## Mg2(fumarate)(terephthalate)(tetrazine)
PBE-D3 results
binding of NF3: 15.9 kJ/mol
binding of CHF3: 32.2 kJ/mol
density: 0.702 g/cm³
largest sphere that passes: 5.1 Å